{"formula": "BeIn15As15Te", "sg": "Cm, #8", "xc": "r²SCAN", "ε_∞ (r2SCAN)": 11.97}
{"formula": "In3Ga4Al5As12", "sg": "I-4", "xc": "r²SCAN", "ε_∞ (r2SCAN)": 10.14}
{"formula": "CaIn2SnN4", "sg": "Pmn2_1, #31", "xc": "r²SCAN", "ε_∞ (r2SCAN)": 6.61}
{"formula": "Mg11CdZn12O24", "sg": "Pm, #6", "xc": "r²SCAN", "ε_∞ (r2SCAN)": 3.48}
{"formula": "enargite-type Cu3PS4", "xc": "r²SCAN", "ε_∞ (r2SCAN)": 8.65}
{"formula": "Sr3CuAsTe2", "sg": "P63/mmc", "xc": "r²SCAN", "ε_∞ (r2SCAN)": 7.90}
{"formula": "YbZrS3", "sg": "R-3, #148", "xc": "r²SCAN", "ε_∞ (r2SCAN)": 19.56}
{"formula": "CuSi2N3", "sg": "Cmc2_1, #36", "xc": "r²SCAN", "ε_∞ (r2SCAN)": 5.27}
{"formula": "BaMg3Ga2Ge2O10Cl2", "sg": "P-1, #2", "xc": "r²SCAN", "ε_∞ (r2SCAN)": 3.10}
{"formula": "SbS2", "sg": "C2/m, #12", "xc": "r²SCAN", "ε_∞ (r2SCAN)": 10.69}
{"formula": "LiCuTe", "sg": "F-43m, #216", "xc": "r²SCAN", "ε_∞ (r2SCAN)": 8.20}
{"formula": "NaLa2NS2", "sg": "P-3m1", "xc": "r²SCAN", "ε_∞ (r2SCAN)": 5.95}